Formula & Space group & System & Functional & Remark & Result \\
\hline
tungsten aluminum boride MAB phase & - & - & LAK & not checked against measurements & product ρλ of resistivity and mean free path (constant mean free path, along a) 14.5 ×10⁻¹⁶ Ω m²; product ρλ of resistivity and mean free path (constant mean free path, along b) 53.9 ×10⁻¹⁶ Ω m²; product ρλ of resistivity and mean free path (constant mean free path, along c) 24.4 ×10⁻¹⁶ Ω m²; product ρλ of resistivity and mean free path (constant mean free path, averaged over directions) 23.3 ×10⁻¹⁶ Ω m² \\
o-hafnia & Pca2$_{1}$, orthorhombic & Ta substituting for Hf (TaHf), N↑ − N↓ equivalent to 1 μB at q = 0 and 2 μB at q = -1 & HISS & such values missed their lab check & relaxation energy (charge 0, from the geometry of charge -1) 0.97 eV; Huang Rhys factor (charge 0, from the geometry of charge -1) 16; effective phonon energy (charge 0, along the 0/-1 configuration coordinate) 53 meV; relaxation energy (charge -1, from the geometry of charge 0) 0.92 eV; Huang Rhys factor (charge -1, from the geometry of charge 0) 16; effective phonon energy (charge -1, along the 0/-1 configuration coordinate) 51 meV \\
bare, unpassivated (110) NiAl & - & surface Ni atom (bonded to 6 Al and 4 Ni, and to Ga of the adsorbate; 0.2 Å below the adsorbate-free surface's top heavy atom) beside intact adsorbed GaEt3, coverage = 1.08/nm2 & r²SCAN+rVV10 & at best metastable, as a reacted form is lower & shortest bond length Ni-Al 2.39 Å; longest bond length Ni-Al 2.51 Å; shortest bond length Ni-Ni 2.76 Å; longest bond length Ni-Ni 2.90 Å; bond length Ni-Ga (to the adsorbate) 2.49 Å \\
PO* + * → O* + P* on Al-terminated Al$_{3}$Ta(110), with * a surface site & - & - & harmonic transition-state theory on rev-vdW-DF2 & this method missed its lab check on barriers; the saddle is mainly another motion than the bond's breaking & log10 of the forward rate constant in s⁻¹ (200 °C) 11.1; log10 of the forward rate constant in s⁻¹ (300 °C) 11.4; log10 of the forward rate constant in s⁻¹ (400 °C) 11.5; log10 of the backward rate constant in s⁻¹ (300 °C, per site at unit coverages) -1.2 \\
aqueous cleavage of the Sn-O bond of Sn(OH)3-OIn(OH)2(H2O) (a cluster model of an oxide of In, Ga, Zn or Sn, such as IGZO or ITO) by HF with H3O⁺ & - & reactants plus 3 explicit H2O, preformed etchant complex conc. 1 M, incoming group attaches to the metal first & LC-ωPBE-D3(BJ)/SMD//B3LYP-D4 & this method missed its lab check; includes the metal's uptake of water; the metal may hold too few waters; forms with a further bridge, which can be much lower, were left out & Gibbs energy of the reactant complex relative to the separated reactants (25 °C) -143.2 kJ/mol; Gibbs energy of the first transition state relative to the separated reactants (Sn-F forms, 25 °C) -119.1 kJ/mol; Gibbs energy of the intermediate relative to the separated reactants (with the bond whole and a new group other than water on the metal, 25 °C) -177.1 kJ/mol; Gibbs energy of the second transition state relative to the separated reactants (Sn-O breaks, 25 °C) -121.5 kJ/mol; Gibbs energy of the product complex relative to the separated reactants (25 °C) -130.5 kJ/mol \\
Si(100)-(2×1), with one Cl on each dimer atom & - & etch step Cl2(g) → Cl (on the site's neighbour Si) + Cl (on the site's own Si), with the surface's Si-Si (the named bond) parted (the first reaction of Cl2 near the Si-Si dimer bond of (*O)(*Si)(*SiCl)SiCl; O inserted in one of its back bonds), 1.18 nm² cell & transition-state theory on HSE06-D3(BJ)//r²SCAN+rVV10 with a ωB97M-V cluster correction & r2SCAN+rVV10 missed its lab check on barriers; another bond may react more easily & log10 of the rate of crossing the barrier in s⁻¹ (from the gas at 1 Torr, per free site, 25 °C) -12.3; log10 of the rate of crossing the barrier in s⁻¹ (from the gas at 1 Torr, per free site, 250 °C) -5.9; log10 of the rate of crossing the barrier in s⁻¹ (from the gas at 1 Torr, per free site, 600 °C) -2.4; log10 of the rate constant of crossing the barrier in s⁻¹ (from the adsorbed state, 25 °C) -5.2; log10 of the rate constant of crossing the barrier in s⁻¹ (from the adsorbed state, 250 °C) 2.1 \\
gaseous Si(NCO)3 & - & name: tris(isocyanato)silicon & ωB97M-V//ωB97X-D3(BJ) & - & Si 3p share of the extra electron's orbital in the relaxed anion 37 %; Si 3s share of the extra electron's orbital in the relaxed anion 32 %; N 2p share of the extra electron's orbital in the relaxed anion 13 %; O 2p share of the extra electron's orbital in the relaxed anion 8 %; C 2p share of the extra electron's orbital in the relaxed anion 5 %; root-mean-square radius of the extra electron's orbital in the relaxed anion 2.0 Å \\
second intermediate in the aqueous cleavage of the Hf-O bond of Hf(OH)2F-OHf(OH)3 (a cluster model of HfO2) by H2O2 (keeping its O-O bond) & - & 3 further explicit waters, etchant at 1 mol/L, a path on which the metal first binds the new group; at this point: with the bond whole and a new group other than water on the metal & B3LYP-D4/C-PCM & - & Hf-O distance (bond to the leaving group) 2.174 Å \\
Ir(111)-(2×2) with 0.25 ML of O in fcc sites & - & Cl atom (bonded to W; Cl-W 2.26 Å; one of 2 alike) of intact adsorbed WCl5, coverage = 0.98/nm2 & RPBE ΔSCF on r²SCAN+rVV10 geometries & its lab check passed, but had no case like this; a bond of the surface opens & core-level Cl 2p3/2 binding energy (from the Fermi level, calibrated to one measured line) 198.16 eV \\
N_O defect at the head-to-tail 90° (011) domain wall in Pca21 HfO$_{2}$ & - & a twin that exchanges b and c, by the operation (a,c,b), charge -1, defect at (0.25, 0.75, 0.25) of the non-polar parent's cell, O site 3-fold in one domain and 4-fold in the other, one defect per 74 Å² of wall, wall moving with oxygen staying in its cation tetrahedron & HSE06 on r²SCAN+rVV10 geometries & not checked against measurements; the periodic cell distorts the wall's potential step; the wall slides freely from some places; uncorrected for its images' field, which can attract the wall & highest overall climb for the wall to pass the defect (easier direction) 0.121 eV; highest overall climb for the wall to pass the defect (harder direction) 0.565 eV \\
Al3Zr & I4/mmm & randomly placed Zr vacancies, D023 structure, 5.8 per 100 lattice sites, or 23% of the Zr sites & GGA-PBEsol & - & density 3.76 g/cm³; volume change from the perfect crystal with as many sites (uncertain by 0.5 points or more) -2.1 % \\
oxygen-vacancy–nitrogen complex near the interface of an amorphous Al$_{2}$O$_{3}$ film on amorphous InGaZnO$_{4}$ & - & z = 2.4 Å into amorphous InGaZnO$_{4}$, with z = 0 at interface 1 & HSE06 hybrid DFT & one site in one model; the glass itself may hold the carrier; a nearby site is lower; a lower state of another sort isn't counted; includes a wider rearrangement of the stack; this method missed its lab check & transition level above valence band of amorphous InGaZnO4 (+2/+1) 1.85 eV \\
the reaction Ta(NH2)Br2* → Ta(HBr)(NH)Br* on N-terminated ε-TaN(10-11) & - & - & r²SCAN+rVV10//rev-vdW-DF2 & this method puts whole depositions too far uphill & reaction energy (each species adsorbed separately) 1.67 eV \\
wurtzite AlN & P63mc & Ta on Al's site, in its lowest form at each charge & HSE06 hybrid DFT & not checked against measurements & relaxation volume (charge +2, Fermi level at the valence band top) 6.4 Å³; relaxation volume (charge +2, Fermi level at the conduction band bottom) 20.4 Å³; slope of the formation energy with tensile biaxial strain in the (001) plane (charge +2, Fermi level at the valence band top) 21 meV/%; slope of the formation energy with tensile strain under uniaxial stress along [100] (charge +2, Fermi level at the valence band top) 7 meV/% \\
polar o-Hf$_{0.5}$Zr$_{0.5}$O$_{2}$ with 6.25% of the cations replaced by Sc and 1.56% of the O sites left vacant as compensation & - & epitaxial constraint: polar phase (111), biaxial strain -1%, orientation of lowest energy for this phase, 1 SQS, Hf$_{15}$Zr$_{15}$Sc$_{2}$O$_{63}$ & r²SCAN+rVV10 & - & effective coordination number of Sc 6.3; mean bond length of Sc 2.130 Å; effective coordination number of Hf 6.7; mean bond length of Hf 2.123 Å; effective coordination number of Zr 6.7; mean bond length of Zr 2.136 Å \\
SnO2 (P42/mnm) with Ge on 2.08% of the Sn sites (5.7×10²⁰ cm⁻³) & - & periodic array of neutral dopants, at the undoped r2SCAN lattice, no spin-orbit coupling & TASK on r²SCAN geometries & not checked against measurements & shift of the valence band edge on doping (aligned at the host's cores) 0.034 eV; spectral weight kept by the valence band edge 97 %; share of the valence band edge on Ge 0.0 %; shift of the conduction band edge on doping (aligned at the host's cores) -0.040 eV; spectral weight kept by the conduction band edge 100 %; share of the conduction band edge on Ge 1.6 % \\
HN(CH3)2 adsorbed on Co(0001) & - & - & rev-vdW-DF2 & - & zero-point energy change on adsorption 0.06 eV; net Bader charge on the adsorbate 0.07 e; work function change on adsorption (one adsorbate per 0.85 nm²) -1.19 eV; highest harmonic wavenumber of the adsorbate 3301 cm-1 \\
aqueous C6H5O2⁻ & - & singlet, protonated at phenolic O; ligand, in any protonation state: catecholate & ωB97M-V/SMD//B3LYP-D4 with no outer waters & - & HOMO energy -7.154 eV; LUMO energy (may be a diffuse state) 1.210 eV; continuum solvation energy -247.5 kJ/mol; dipole moment (about the center of mass) 6.09 D \\
clean AlAs (110) facet & - & reaction Sn (adatom) + Al (top layer) → Sn (top layer) + Al (adatom) (an adatom's exchange into the top layer), surface supercell of 1.36 nm² & RPBE//r²SCAN+rVV10 & not checked against measurements; a structure isn't fully relaxed & activation barrier 1.39 eV; reverse barrier 0.76 eV \\
(Sb, N) co-doped rutile TiO$_{2}$ with 2 Sb replacing Ti and 2 N replacing O in 8 formula units & - & lowest-energy configuration in the search, zero-stress geometry, symmetry Cm, a ≤ b along the parent rutile axes & GGA-PBEsol & the same calculation in PBEsol on the r2SCAN+rVV10 structure missed its lab check & optical permittivity along a 6.95; optical permittivity along b 6.95; optical permittivity along c 8.19 \\
amorphous SiO2 with 4.1 OH per nm² & - & tetrakis(dimethylamido)zirconium adsorbed on a full inhibitor layer of bis(dimethylamino)dimethylsilane (bound by SiMe2(NMe2)2 + H* → SiC4H12N* + C2H7N; 2.1 per nm²), 1.45 nm² cell & transition-state theory on rev-vdW-DF2//r²SCAN+rVV10 & not checked against measurements; one patch of a glass that a learned potential made; the slab has a lower form; with estimated vibrations & log10 of the rate constant of molecular desorption in s⁻¹ (150 °C) 12.7 \\
dissociative electron attachment to gas-phase Hf(NH$_{2}$)$_{2}$ forming NH$_{2}$⁻ and Hf(NH$_{2}$) & - & - & r²SCAN-D4//ωB97X-D3(BJ) & not checked against measurements; the spin-orbit correction may lower a closed shell slightly too much & thermochemical threshold energy at 0 K 3.64 eV \\
V_O near the interface of m-HfO$_{2}$ (001) over amorphous SiO$_{2}$ & - & 0.5 Å into the monoclinic HfO2 from interface 2, at a site bonded to 2 Hf + 1 Si & HSE06 hybrid DFT & one site in one model; this method missed its lab check & transition level above valence band of monoclinic HfO2 (0/-1) 5.19 eV; transition level below conduction band of monoclinic HfO2 (0/-1) 0.49 eV; transition level above valence band of amorphous SiO2 (0/-1) 5.80 eV; transition level below conduction band of amorphous SiO2 (0/-1) 1.67 eV \\
a-InGaZnO (In:Ga:Zn = 4:1:1) & - & Ga atom (bonded to 6 O at 1.88 to 2.30 Å), sample 4, generated by quenching, no defect introduced & HSE06 on r²SCAN geometries & such values missed their lab check; a learned potential made the glass & quadrupole coupling C_Q of ⁷¹Ga -22.9 MHz \\